{"formula": "amorphous SiO2 with 4.1 OH per nm²", "case": "N atom (in a molecule with no bond to the surface; bonded to H and 2 C) of intact adsorbed pyrrole, coverage 0.69 per nm²", "xc": "PBEsol ΔSCF on r2SCAN+rVV10 geometries", "remark": "not checked against measurements; one small patch, and a learned potential made the glass; the surface is metastable, as it has a lower form", "core-level N 1s binding-energy shift (relative to N bonded to H and 2 C in gaseous pyrrole) [eV]": -0.15}
{"formula": "NH2- and NH-covered beta-phase Si3N4(0001) (6.0 and 6.0 per nm², respectively)", "case": "N atom (in C7H13N2Zr; bonded to 2 C and Zr; accepting an H bond from N) of the adsorbed product of the step N-Zr(C5H5)(NMe2)2* + NH3 → N-Zr(C5H5)(NH2)(NMe2)* + HNMe2 (earlier: ZrCp(NMe2)3 binds at N-H and loses NMe2 as HNMe2), adsorbed at an areal density of 0.67/nm²", "xc": "r2SCAN ΔSCF on r2SCAN+rVV10 geometries", "remark": "not checked against measurements; the product may have lower forms", "core-level N 1s binding-energy shift (relative to N bonded to 2 C and Zr in gaseous ZrCp(NMe2)3) [eV]": -1.16, "initial-state part of the N 1s shift (relative to N bonded to 2 C and Zr in gaseous ZrCp(NMe2)3) [eV]": -0.42, "final-state (screening) part of the N 1s shift (relative to N bonded to 2 C and Zr in gaseous ZrCp(NMe2)3) [eV]": -0.74}
{"formula": "monoclinic HfO2", "case": "S–N complex (S(O)–N(O)), charge +1, on the O site with 3 Hf at 2.04 to 2.14 Å, atom: N with 1 S at 1.72 Å and 3 Hf at 2.11 to 2.22 Å, part of the defect", "xc": "HSE06 ΔSCF on r2SCAN geometries", "remark": "such values missed their lab check", "core-level N 1s binding-energy shift (relative to N on O's site at charge -1) [eV]": 1.98}